Simulation summary

At the r²SCAN+D3(BJ)-ATM+SOC level, AlBr6Lu in #5 shows a volume of 30.4 Å³ per atom.